Simulation summary

Calculations on SiF₄ (I4̄3m, cubic) (P = 4 GPa) with r2SCAN+D3(BJ) yield a lowest optical phonon at the zone centre (negative if imaginary) of 191.0 cm⁻¹. With GFN1-xTB (tight binding), we obtain for InAlP₂ (indium aluminum phosphide) (I4̄2d, tetragonal) (biaxially strained by +1.5% in the (001) plane) a lowest optical phonon at the zone centre (negative if imaginary) of 72.13 cm⁻¹. Calculations on Al₂IBr (C2/m, monoclinic) with r2SCAN+D3(BJ) yield a lowest optical phonon at the zone centre (negative if imaginary) of 18.02 cm⁻¹. With r2SCAN, we obtain for MgCd2HgTe4 (P2/m) a lowest optical phonon at the zone centre (negative if imaginary) of -56.18 cm⁻¹. Calculations on Mo2CrMn3 (R-3m) (-0.5% biaxial strain in the (0001) plane) with HSE06 yield a lowest optical phonon at the zone centre (negative if imaginary) of 95.61 cm⁻¹. Calculations on IrLaSiN (P4/nmm, tetragonal) with PBEsol yield a lowest optical phonon at the zone centre (negative if imaginary) of 97.93 cm⁻¹, a resistivity from phonons at 300 K (in the basal plane) of 40.52 μΩ cm, a resistivity from phonons at 300 K (along c) of 30.08 μΩ cm, an electron-phonon coupling constant λ of 0.517 and an electrons' mean free path at 300 K of 5.207 nm. Calculations on intermetallic LaYCo (Immm, orthorhombic) (P = 8 GPa) with r2SCAN yield a lowest optical phonon at the zone centre (negative if imaginary) of 59.87 cm⁻¹. Calculations on Hg₃Zn₂S₅ (mercury zinc sulfide) (Imm2, orthorhombic) with r2SCAN yield a lowest optical phonon at the zone centre (negative if imaginary) of 21.55 cm⁻¹, a mean lattice thermal conductivity at 300 K of 1.118 W/(m K) and a mean lattice thermal conductivity at 300 K with a single isotope of each element of 1.131 W/(m K). Calculations on Zr2Co2NiIr (C2/m) with HSE06 yield a lowest optical phonon at the zone centre (negative if imaginary) of 41.20 cm⁻¹. With PBEsol, we obtain for intermetallic CsCdBi (P4/nmm, tetragonal) (shear strain of +1.8% between the [100] and [001] directions) a lowest optical phonon at the zone centre (negative if imaginary) of 23.45 cm⁻¹. With PET-OMAD-S (machine-learned potential), we obtain for Zr2As (I4/mmm) (-1% uniaxial strain along [001]) a lowest optical phonon at the zone centre (negative if imaginary) of 95.03 cm⁻¹. Calculations on LiNbO3-type PbNiO₃ with r2SCAN (remark: doubtful: the cells may be in different spin or electronic states, so their differences needn't come from the stated change) yield a lowest optical phonon at the zone centre (negative if imaginary) of 67.12 cm⁻¹.